{"formula": "Bi₂OS₂", "sg": "P4/nmm", "case": "+3% (001) biaxial strain, out-of-plane dimension fixed", "xc": "HSE06+D3", "remark": "without LO-TO splitting", "highest Γ-point phonon frequency [cm-1]": 471}
{"formula": "Ca₄P₂ClBr", "sg": "P2/m", "case": "with the lattice vectors of Sr₄P₂ClBr", "xc": "GAM", "remark": "without LO-TO splitting", "highest Γ-point phonon frequency [cm-1]": 253}
{"formula": "ordered Cd₀.₆Hg₀.₄S", "sg": "I-4m2", "xc": "r2SCAN", "density ρ [g/cm³]": 5.819, "avg. NN distance rNN [Å]": 2.551, "a [Å]": 4.175, "unit-cell edge length c [Å]": 29.43, "⟨d⟩ from the S site to its 4 NNs [Å]": 2.554}
{"formula": "PbSi₅C₆", "sg": "P-4m2", "xc": "r2SCAN", "ΔHf [eV/atom]": 0.03}
{"formula": "TaW₂Ti", "sg": "Pm", "xc": "HSE06", "ΔHf [eV/atom]": -0.02}
{"formula": "Bi₂Se₃", "sg": "P2₁/m", "case": "-1.5% isotropic strain within the (100) plane", "xc": "r2SCAN", "computed energy gap [eV]": 1.26, "lab value": "unstrained Bi2Se3 (tetradymite type, R-3m): band gap = 0.28 eV"}
{"formula": "WGa₂", "sg": "Cmcm", "case": "with the lattice vectors of WAl₂", "xc": "r2SCAN", "min. optical phonon freq. at Γ (imag. as negative) [cm-1]": 103.7}
{"formula": "In2Al2N3P", "sg": "C2", "xc": "r2SCAN", "a [Å]": 10.57, "b [Å]": 4.962, "unit-cell edge length c [Å]": 5.002, "density ρ [g/cm³]": 5.002, "avg. NN distance rNN [Å]": 2.027, "lattice angle β of the conventional cell [degrees]": 115.5}
{"formula": "FeSi-type CoSi", "case": "[111] axis strained uniaxially by +1.5%", "xc": "WC", "atomic volume [Å³ per atom]": 10.8}
{"formula": "NaLiAg₂HfS₄", "sg": "P-42m", "case": "-1% isotropic strain within the (001) plane", "xc": "HSE06", "computed energy gap [eV]": 2.78}
{"formula": "NaScIn₂Cl₆", "sg": "R3", "xc": "PBEsol", "ΔHf [eV/atom]": -1.58}
{"formula": "SrMgO₂", "sg": "I4₁/amd", "xc": "PBEsol", "atomic volume [Å³ per atom]": 13.4}
{"formula": "SrCa₂Sb₂", "sg": "P-3m1", "xc": "HSE06", "computed minimum vertical band gap [eV]": 2.332, "hole effective mass (harmonic mean over directions) [m_0]": 0.415}
{"formula": "CsBrF₆", "sg": "R-3m", "case": "+1.5% isotropic strain within the (11-20) plane", "xc": "HISS+SOC", "computed energy gap [eV]": 5.66}
{"formula": "Heusler ZrNi2In", "sg": "Fm-3m", "xc": "PBEsol", "density of states N(E) averaged over approximately EF ± 0.2 eV [states/eV per atom]": 0.802, "mean Fermi velocity ⟨vF⟩ [10⁵ m/s]": 3.385}
{"formula": "Hf₃ZrC₂S₂", "sg": "P3m1", "xc": "MACE-MPA-0 (machine-learned potential)", "elastic stiffness coefficient c44 [GPa]": 110.0, "VRH Poisson's ratio": 0.238, "longitudinal sound velocity vl (polycrystalline) [km s⁻¹]": 5.764, "polycrystalline transverse sound velocity [km s⁻¹]": 3.380, "Debye temperature from elastic constants [K]": 451.7}